According to r2SCAN, Hg on Cd's site at the intrinsic stacking fault on (111) in CdTe (F-43m) (charge 0) has a Bader charge of Hg (on the site nearest the fault plane) of 0.21 e, a distance from Hg to its nearest atom (on the site nearest the fault plane) of 2.849 Å, a Bader charge of Hg (far from the fault) of 0.20 e, a distance from Hg to its nearest atom (far from the fault) of 2.848 Å and a relaxation volume (far from the fault) of 0.5 Å³. According to optB88-vdW//rev-vdW-DF2, Si2H6 on F-precovered Ir(111) (7.8 F/nm²) (surface cell area 1.03 nm²) (remark: the same calculation in rev-vdW-DF2 missed its lab check on clean surfaces; an adsorbed state may be short-lived; only a state on top of the layer, and a chemisorbed one may have been missed; it may split as it lands) has an adsorption energy (negative if bound) of -0.38 eV.